Computed values

The Ru-N pair (Ru on Mo's site and interstitial N) in Mo (Im-3m) (108-site supercell, 2.17 Å apart, sharing 4 host neighbours, N beside 5 Mo) was studied in r²SCAN, where its minimum N-Mo distance equals 1.93 Å.